First-principles data

DFT (PBEsol) predicts that a 2-atom Mo cluster on TiN(111), with a full layer of F in the places of the next N (unreacted with the surface) (remark: the same calculation in r2SCAN+rVV10 missed its lab check; rests on an intact structure that is metastable against reacting with the surface; an idealized termination) has an energy of the heaped or upright form less the flat-lying form of 0.01 eV.
transition-state theory on r2SCAN+rVV10 predicts that the reaction O-H* + AsH3 → O-AsH2* + H2 on model SiOCH: methylated a-SiO2, 2.8 Si-CH3 nm⁻², 1.4 OH nm⁻² (in-plane cell area 1.45 nm², pressure of the gas 10 Pa) (remark: this method missed its lab check on sticking probabilities; one patch of a glass that a learned potential made; the slab may have a lower form) has a Arrhenius activation energy of the reaction from the adsorbed state (250 °C) of 2.52 eV, a log10 of the prefactor of the reaction from the adsorbed state in s⁻¹ (250 °C) of 11.0, a log10 of the rate constant of the reaction from the adsorbed state in s⁻¹ (250 °C) of -13.3, a log10 of the reverse rate constant in s⁻¹ (250 °C) of -9.1 and a log10 of the reaction probability per collision (250 °C) of -25.2.
r2SCAN meta-GGA predicts that an O atom (bonded to 2 Ga and 2 Zn; 3.85 Å from the defect) at interstitial H (charge +1; as a hydroxyl; nearest metals Ga at 2.3 Å, Zn at 2.5 Å, Zn at 2.6 Å, Ga at 2.6 Å and Zn at 2.8 Å) in InGaZnO4 (amorphous, quench rate = 270 K/ps) (remark: such values missed their lab check; a learned potential made the glass; includes a lasting rearrangement of the glass) has a quadrupole coupling C_Q of ¹⁷O of -1.97 MHz and a field-gradient asymmetry η of 0.10.
scalar-relativistic Hartree-Fock predicts that the Si + Ca system (two neutral atoms in free space) (lowest-lying state found, measured from the free-atom dissociation limit) (remark: not checked against measurements) has an interaction energy (0.15 Å apart) of 9949.4 eV, an interaction energy (0.2 Å apart) of 5709.8 eV, an interaction energy (0.25 Å apart) of 3605.3 eV, an interaction energy (0.3 Å apart) of 2471.4 eV, an interaction energy (0.35 Å apart) of 1765.1 eV and an interaction energy (0.4 Å apart) of 1247.1 eV.
r2SCAN+rVV10 on rescaled PBEsol geometries gives the (223) surface of Rh (Fm-3m) (unreconstructed, vicinal to (111)) (remark: not checked against measurements; run without spin, though a magnetic state lies lower) a work function of 5.03 eV. As measured, Rh (Fm-3m) has a work function of 4.65 eV.
HSE06 hybrid DFT predicts that interstitial Mo in bixbyite In2O3 (Ia-3) (remark: this charge state isn't settled) has a distance from the Mo atom to its nearest neighbour, O (charge +6) of 1.82 Å, a distance from the Mo atom to its nearest neighbour, O (charge +5) of 1.83 Å, a distance from the Mo atom to its nearest neighbour, O (charge +4) of 1.93 Å and a distance from the Mo atom to its nearest neighbour, O (charge +3) of 2.09 Å.
PBEsol on r2SCAN geometries predicts that substitutional Mo on the W site in amorphous Ru46W28N26 (avg. over sites) (remark: not checked against measurements; a learned potential made the glass; only 2 sites gave a value) has a substitution energy (against bulk Mo and bulk W) of -0.09 eV.
rev-vdW-DF2 predicts that H loss from cyclo[C(CH)CHCHCHCH]* to the surface, giving cyclo[C(C)CHCHCHCH]* + H*, on Ru(0001) (remark: this method missed its lab check) has an activation barrier from the adsorbed reactant of 0.37 eV.
scalar-relativistic r2SCAN predicts that an isolated pair of neutral Na and Zr atoms (lowest electronic state found, the interaction energy over the bare nuclei's repulsion) (remark: not checked against measurements; r2SCAN's free Zr atom has a configuration that isn't the lowest in CCSD(T)) has a screening function (0.8 Å apart) of 0.0233, a screening function (0.9 Å apart) of 0.0172, a screening function (1 Å apart) of 0.0131, a screening function (1.1 Å apart) of 0.00999, a screening function (1.2 Å apart) of 0.00751 and a screening function (1.3 Å apart) of 0.00558.
r2SCAN+rVV10 gives layered hexagonal (held flat) Ga0.75Sc0.25N with compensating vacancies on 2.08% of the cation sites and compensating vacancies on 2.08% of the N sites (cell and ions relaxed to zero stress, single Ga35Sc12N47 SQS cell) a lattice constant a of 3.415 Å and a lattice constant c of 4.580 Å.
rev-vdW-DF2//r2SCAN+rVV10 predicts that the reaction [C2H5O]* + HfCl4 → Cl* + [C2H5O]HfCl3 at a full inhibitor layer of ethanol (bound by EtOH + OH* → C2H5O* + H2O; 5.9 per nm²), less one molecule per cell, on amorphous HfO2 with 6.7 OH/nm² (1.19 nm² supercell) (remark: not checked against measurements; in the adsorbed product the ligand only bridges to the surface; one patch of a glass that a learned potential made) has a reaction energy (from the separated reactants to the adsorbed products) of -1.20 eV.
rev-vdW-DF2 predicts that the band of the Si-H stretch of SiH2 bonded to C and Cl (2 modes per cell) at the reacting site after the step SiH2Cl2(g) → SiH2Cl* + Cl* (at the two atoms of one dimer (bare Si and bare C)) on Si(001)-(2×1) surface terminated with hydrogen except at the reaction site (cell area 2.4 nm²) (remark: the product may have lower forms) has a harmonic wavenumber (intensity-weighted mean) of 2105 cm-1.